Calculated properties

According to DFT-r2SCAN, Ti3CSe3 in P2_1/m, monoclinic has a plasma frequency of 1.78 eV, a √⟨v_F²⟩ of 2.76 ×10⁵ m/s, a λ × ρ0 of 47.0 ×10⁻¹⁶ Ω m², an ωp,min of 0.53 eV, a maximum plasma frequency of 2.91 eV and a resistivity scaling figure of merit ρλ for the best axis of 18.2 ×10⁻¹⁶ Ω m².
According to DFT-r2SCAN, orthorhombic inverse perovskite Ca3GeO in Pnma, orthorhombic has a ∂Eg/∂p of -36.4 meV/GPa, a calculated bandgap volume deformation potential αV of 2.29 eV, a calculated derivative of the smallest direct gap with respect to ln V of 2.29 eV and a bulk modulus of 62.9 GPa.
According to DFT-r2SCAN, AlTa5B2 in I4/mcm, tetragonal has a Vzz at the Al nucleus of 0.54 ×10²¹ V/m², an aluminum electric field gradient (EFG) asymmetry parameter of 0.00, a magnitude of e²qQ/h at the Al site of 1.93 MHz, a highest-frequency Al NQR line of 0.578 MHz, a Vzz at the B nucleus of 0.68 ×10²¹ V/m² and a boron electric field gradient (EFG) asymmetry parameter of 0.09.
At the r²SCAN+rVV10 level, Cs2RbBi2 in C2/c shows an atomic volume of 49.1 A^3/atom.